Computed values

1. mixed H/Br-terminated Si(110), made from the one-H-per-top-Si-atom surface by replacing 0.8 H per nm² with Br, 1.25 nm² supercell: r2SCAN+rVV10 broken backbonds per supercell 0.0
2. clean Ir(100) surface after uptake of 20.4 H atoms/nm², 1.18 nm² supercell: r2SCAN+rVV10 broken backbonds per supercell 0.0